pristine cobalt (0001) substrate, surface Co atom (bonded to 9 Co, and to Cl of the adsorbate; 0.1 Å above the adsorbate-free surface's top heavy atom; one of 6 alike) beside the adsorbed product of the step SiH2Cl* → SiH2* + Cl* (earlier: SiH2Cl2 dissociates at its bond to Cl), coverage 1.19 per nm² by r2SCAN on r2SCAN+rVV10 geometries (remark: the product may have lower forms) => Bader charge of Co (ground state) 0.14 e, Bader charge of Co (with the core hole, counting its charge) 0.01 e, local spin moment of Co (ground state) 1.87 μB, local spin moment of Co (with the core hole) 0.53 μB